## cubic SrNbO3, temperature: 1600
PET-MAD corrected by r2SCAN, by classical dynamics at 300 K results
coefficient of linear thermal expansion (CLTE) at 300 K from MD simulations using a DFT-corrected machine-learning potential: 10.4 ppm/K

## Ta2C (ditantalum carbide) (P63mc), temperature: 1600
PET-MAD corrected by r2SCAN, by classical dynamics at 300 K results
coefficient of linear thermal expansion (CLTE) at 300 K from MD simulations using a DFT-corrected machine-learning potential: 5.9 ppm/K

## PbMg8Si7F48 (R-3), temperature: 1200
PET-MAD corrected by r2SCAN, by classical dynamics at 300 K results
coefficient of linear thermal expansion (CLTE) at 300 K from MD simulations using a DFT-corrected machine-learning potential: 31.2 ppm/K

## Ta2B (I4/m), temperature: 1500
PET-MAD corrected by r2SCAN, by classical dynamics at 300 K results
coefficient of linear thermal expansion (CLTE) at 300 K from MD simulations using a DFT-corrected machine-learning potential: 5.8 ppm/K